With r2SCAN meta-GGA, we obtain for hexagonal Hf4GaC2S (P-6m2) (remark: metallic, and in good metals electrons carry most of the heat) a bulk modulus divided by modulus of rigidity of 1.33, a longitudinal sound velocity of 5.40 km/s, a speed of sound (transverse waves) of 3.31 km/s, a mean sound speed of 3.65 km/s, a Debye temperature of 436 K and a κph,min of 1.1 W/m-K. Calculations on Zr2Se3S (Pmn21) with r2SCAN+rVV10 yield a bulk modulus divided by modulus of rigidity of 1.66, a longitudinal sound velocity of 3.51 km/s, a speed of sound (transverse waves) of 2.03 km/s, a mean sound speed of 2.25 km/s, a Debye temperature of 228 K and a κph,min of 0.49 W/m-K. Calculations on hexagonal NiRhP (P-62m) with r2SCAN meta-GGA (remark: metallic, and in good metals electrons carry most of the heat) yield a bulk modulus divided by modulus of rigidity of 4.07, a longitudinal sound velocity of 5.80 km/s, a speed of sound (transverse waves) of 2.49 km/s, a mean sound speed of 2.82 km/s, a Debye temperature of 368 K and a κph,min of 1.2 W/m-K. With r2SCAN meta-GGA, we obtain for tetragonal Co2MnGe (P4/mmm) (remark: metallic, and in good metals electrons carry most of the heat) a bulk modulus divided by modulus of rigidity of 2.00, a longitudinal sound velocity of 6.28 km/s, a speed of sound (transverse waves) of 3.44 km/s, a mean sound speed of 3.83 km/s, a Debye temperature of 504 K and a κph,min of 1.4 W/m-K. Calculations on tetragonal Ti4Ru5Ge (P4/mmm) with r2SCAN meta-GGA (remark: metallic, and in good metals electrons carry most of the heat) yield a bulk modulus divided by modulus of rigidity of 2.02, a longitudinal sound velocity of 6.57 km/s, a speed of sound (transverse waves) of 3.59 km/s, a mean sound speed of 4.00 km/s, a Debye temperature of 491 K and a κph,min of 1.3 W/m-K. With r2SCAN meta-GGA, we obtain for rhombohedral TbAl3 (R-3m) (remark: metallic, and in good metals electrons carry most of the heat) a bulk modulus divided by modulus of rigidity of 1.22, a longitudinal sound velocity of 5.72 km/s, a speed of sound (transverse waves) of 3.58 km/s, a mean sound speed of 3.94 km/s, a Debye temperature of 438 K and a κph,min of 1.0 W/m-K. With r2SCAN meta-GGA, we obtain for monoclinic Sr2Au2In3 (C2/m) (remark: metallic, and in good metals electrons carry most of the heat) a bulk modulus divided by modulus of rigidity of 2.58, a longitudinal sound velocity of 3.05 km/s, a speed of sound (transverse waves) of 1.54 km/s, a mean sound speed of 1.73 km/s, a Debye temperature of 173 K and a κph,min of 0.38 W/m-K. Calculations on tetragonal Y4HfIr5 (P4/mmm) with r2SCAN meta-GGA (remark: metallic, and in good metals electrons carry most of the heat) yield a bulk modulus divided by modulus of rigidity of 2.81, a longitudinal sound velocity of 4.18 km/s, a speed of sound (transverse waves) of 2.05 km/s, a mean sound speed of 2.31 km/s, a Debye temperature of 255 K and a κph,min of 0.64 W/m-K. With r2SCAN+U, we obtain for tetragonal Ba2NiF6 (I4/mmm) a bulk modulus divided by modulus of rigidity of 2.01, a longitudinal sound velocity of 4.55 km/s, a speed of sound (transverse waves) of 2.49 km/s, a mean sound speed of 2.78 km/s, a Debye temperature of 336 K and a κph,min of 0.88 W/m-K. Calculations on SmRuSi (P4/nmm) with r2SCAN meta-GGA (remark: metallic, and in good metals electrons carry most of the heat) yield a bulk modulus divided by modulus of rigidity of 1.82, a longitudinal sound velocity of 4.65 km/s, a speed of sound (transverse waves) of 2.62 km/s, a mean sound speed of 2.91 km/s, a Debye temperature of 320 K and a κph,min of 0.75 W/m-K. Calculations on orthorhombic FeCoAlSi (Pmmm) with r2SCAN meta-GGA (remark: metallic, and in good metals electrons carry most of the heat) yield a bulk modulus divided by modulus of rigidity of 1.46, a longitudinal sound velocity of 8.14 km/s, a speed of sound (transverse waves) of 4.88 km/s, a mean sound speed of 5.39 km/s, a Debye temperature of 730 K and a κph,min of 2.1 W/m-K. Calculations on rhombohedral Al6Ge5 (R-3c) with r2SCAN meta-GGA yield a bulk modulus divided by modulus of rigidity of 1.48, a longitudinal sound velocity of 5.97 km/s, a speed of sound (transverse waves) of 3.56 km/s, a mean sound speed of 3.95 km/s, a Debye temperature of 432 K and a κph,min of 0.99 W/m-K. With r2SCAN meta-GGA, we obtain for orthorhombic Y4PtAg3 (Pmm2) (remark: metallic, and in good metals electrons carry most of the heat) a bulk modulus divided by modulus of rigidity of 5.33, a longitudinal sound velocity of 3.53 km/s, a speed of sound (transverse waves) of 1.37 km/s, a mean sound speed of 1.55 km/s, a Debye temperature of 160 K and a κph,min of 0.42 W/m-K. Calculations on La2YRhAl3Si2 (Amm2) with r2SCAN meta-GGA (remark: metallic, and in good metals electrons carry most of the heat) yield a bulk modulus divided by modulus of rigidity of 1.65, a longitudinal sound velocity of 5.41 km/s, a speed of sound (transverse waves) of 3.13 km/s, a mean sound speed of 3.47 km/s, a Debye temperature of 373 K and a κph,min of 0.85 W/m-K. With r2SCAN meta-GGA, we obtain for orthorhombic SrLa2Au3 (Cmmm) (remark: metallic, and in good metals electrons carry most of the heat) a bulk modulus divided by modulus of rigidity of 2.96, a longitudinal sound velocity of 3.00 km/s, a speed of sound (transverse waves) of 1.45 km/s, a mean sound speed of 1.63 km/s, a Debye temperature of 161 K and a κph,min of 0.36 W/m-K. With r2SCAN meta-GGA, we obtain for rhombohedral Mg4PtAu2 (R-3m) (remark: metallic, and in good metals electrons carry most of the heat) a bulk modulus divided by modulus of rigidity of 2.11, a longitudinal sound velocity of 3.92 km/s, a speed of sound (transverse waves) of 2.11 km/s, a mean sound speed of 2.36 km/s, a Debye temperature of 265 K and a κph,min of 0.65 W/m-K. Calculations on tetragonal Cr3B2 (P4/mbm) with r2SCAN meta-GGA (remark: metallic, and in good metals electrons carry most of the heat) yield a bulk modulus divided by modulus of rigidity of 1.16, a longitudinal sound velocity of 9.03 km/s, a speed of sound (transverse waves) of 5.72 km/s, a mean sound speed of 6.29 km/s, a Debye temperature of 904 K and a κph,min of 2.7 W/m-K. With r2SCAN meta-GGA, we obtain for tetragonal Sc3MnRu2 (P4/mmm) (remark: metallic, and in good metals electrons carry most of the heat) a bulk modulus divided by modulus of rigidity of 1.93, a longitudinal sound velocity of 5.46 km/s, a speed of sound (transverse waves) of 3.02 km/s, a mean sound speed of 3.37 km/s, a Debye temperature of 387 K and a κph,min of 0.95 W/m-K. Calculations on tetragonal Nb5Pt4Zn (P4/mmm) with r2SCAN meta-GGA (remark: metallic, and in good metals electrons carry most of the heat) yield a bulk modulus divided by modulus of rigidity of 1.95, a longitudinal sound velocity of 5.29 km/s, a speed of sound (transverse waves) of 2.92 km/s, a mean sound speed of 3.25 km/s, a Debye temperature of 384 K and a κph,min of 0.97 W/m-K. With r2SCAN meta-GGA, we obtain for hexagonal Nb3ZnC2 (P63/mmc) (remark: metallic, and in good metals electrons carry most of the heat) a bulk modulus divided by modulus of rigidity of 1.56, a longitudinal sound velocity of 6.91 km/s, a speed of sound (transverse waves) of 4.06 km/s, a mean sound speed of 4.50 km/s, a Debye temperature of 563 K and a κph,min of 1.5 W/m-K. With r2SCAN+rVV10, we obtain for cubic In8SbAs7 (F-43m) a bulk modulus divided by modulus of rigidity of 2.12, a longitudinal sound velocity of 4.09 km/s, a speed of sound (transverse waves) of 2.20 km/s, a mean sound speed of 2.46 km/s, a Debye temperature of 238 K and a κph,min of 0.50 W/m-K. With r2SCAN meta-GGA, we obtain for orthorhombic CaLaNi2Ge4 (Amm2) (remark: metallic, and in good metals electrons carry most of the heat) a bulk modulus divided by modulus of rigidity of 1.88, a longitudinal sound velocity of 4.94 km/s, a speed of sound (transverse waves) of 2.76 km/s, a mean sound speed of 3.07 km/s, a Debye temperature of 343 K and a κph,min of 0.82 W/m-K. With r2SCAN meta-GGA, we obtain for CrVS3 (P21/m) a bulk modulus divided by modulus of rigidity of 1.54, a longitudinal sound velocity of 5.89 km/s, a speed of sound (transverse waves) of 3.47 km/s, a mean sound speed of 3.85 km/s, a Debye temperature of 442 K and a κph,min of 1.1 W/m-K. Calculations on MgTiRhGa (F-43m) with r2SCAN meta-GGA yield a bulk modulus divided by modulus of rigidity of 2.61, a longitudinal sound velocity of 5.62 km/s, a speed of sound (transverse waves) of 2.83 km/s, a mean sound speed of 3.17 km/s, a Debye temperature of 384 K and a κph,min of 1.0 W/m-K. Calculations on orthorhombic Mg4GaGe3 (Pmm2) with r2SCAN meta-GGA (remark: metallic, and in good metals electrons carry most of the heat) yield a bulk modulus divided by modulus of rigidity of 2.84, a longitudinal sound velocity of 4.65 km/s, a speed of sound (transverse waves) of 2.28 km/s, a mean sound speed of 2.56 km/s, a Debye temperature of 282 K and a κph,min of 0.70 W/m-K. With r2SCAN+rVV10, we obtain for tetragonal CuIn2PSe2 (I-4m2) a bulk modulus divided by modulus of rigidity of 2.55, a longitudinal sound velocity of 4.32 km/s, a speed of sound (transverse waves) of 2.19 km/s, a mean sound speed of 2.46 km/s, a Debye temperature of 252 K and a κph,min of 0.57 W/m-K. Calculations on triclinic C11H9CeN2O7 (P-1) with r2SCAN+rVV10 yield a bulk modulus divided by modulus of rigidity of 2.27, a longitudinal sound velocity of 4.37 km/s, a speed of sound (transverse waves) of 2.30 km/s, a mean sound speed of 2.57 km/s, a Debye temperature of 349 K and a κph,min of 1.0 W/m-K. With r2SCAN+U, we obtain for tetragonal GaCrRuO6 (P42nm) a bulk modulus divided by modulus of rigidity of 2.24, a longitudinal sound velocity of 8.04 km/s, a speed of sound (transverse waves) of 4.25 km/s, a mean sound speed of 4.75 km/s, a Debye temperature of 656 K and a κph,min of 2.0 W/m-K. With r2SCAN+U, we obtain for trigonal BiCoRhO6 (P312) (remark: metallic, and in good metals electrons carry most of the heat) a bulk modulus divided by modulus of rigidity of 1.56, a longitudinal sound velocity of 5.45 km/s, a speed of sound (transverse waves) of 3.20 km/s, a mean sound speed of 3.55 km/s, a Debye temperature of 471 K and a κph,min of 1.3 W/m-K. With r2SCAN+U, we obtain for Tl2Co(H2P2O7)2·2H2O (P-1) a bulk modulus divided by modulus of rigidity of 2.08, a longitudinal sound velocity of 3.19 km/s, a speed of sound (transverse waves) of 1.72 km/s, a mean sound speed of 1.92 km/s, a Debye temperature of 250 K and a κph,min of 0.71 W/m-K. Calculations on tetragonal Ca2InGe2 (P4/mbm) with r2SCAN meta-GGA (remark: metallic, and in good metals electrons carry most of the heat) yield a bulk modulus divided by modulus of rigidity of 1.39, a longitudinal sound velocity of 4.64 km/s, a speed of sound (transverse waves) of 2.81 km/s, a mean sound speed of 3.10 km/s, a Debye temperature of 320 K and a κph,min of 0.69 W/m-K. With r2SCAN meta-GGA, we obtain for tetragonal MnRhPdAl (I-4m2) (remark: metallic, and in good metals electrons carry most of the heat) a bulk modulus divided by modulus of rigidity of 2.34, a longitudinal sound velocity of 5.69 km/s, a speed of sound (transverse waves) of 2.97 km/s, a mean sound speed of 3.32 km/s, a Debye temperature of 410 K and a κph,min of 1.1 W/m-K.